Calculated properties

[r²SCAN with spin–orbit coupling] Cs2TeO3 in P321, trigonal, p-type carriers: Seebeck coefficient at 900 K (doping 1e+18 per cm³) = 802 μV/K, Seebeck coefficient at 900 K (doping 1e+19 per cm³) = 603 μV/K, Seebeck coefficient at 900 K (doping 1e+20 per cm³) = 404 μV/K, Seebeck coefficient at 900 K (doping 1e+21 per cm³) = 203 μV/K